First-principles data

Ta2WSn (space group Ama2) by MACE-MPA-0 (machine-learned potential) => aggregate shear-wave velocity VS 2.228 km/s, elastic Debye temperature θD 285.3 K
LiCuIn4AsPS4 (space group Pmn21) by PET-OMat-S (machine-learned potential) => aggregate shear-wave velocity VS 2.311 km/s, elastic Debye temperature θD 265.7 K
Ca3Hf2TiIr3Ga3 (space group Imm2) by HSE => aggregate shear-wave velocity VS 2.326 km/s, elastic Debye temperature θD 299.4 K
In4GaP4Sb (space group Imm2) by r²SCAN => aggregate shear-wave velocity VS 2.595 km/s, elastic Debye temperature θD 289.6 K
YScRhPd (space group Imm2) by GGA-PBEsol => aggregate shear-wave velocity VS 2.095 km/s, elastic Debye temperature θD 266.2 K
Al2BiSbO8 (space group Cmmm) by GGA-PBEsol => aggregate shear-wave velocity VS 4.027 km/s, elastic Debye temperature θD 604.5 K
Ba2Ga2Al2Se7S (space group Cm) by GGA-PBEsol => aggregate shear-wave velocity VS 1.933 km/s, elastic Debye temperature θD 211.8 K
In4Al5GaAs8Bi2 (space group C2) by PET-OMat-S (machine-learned potential) => aggregate shear-wave velocity VS 2.415 km/s, elastic Debye temperature θD 264.0 K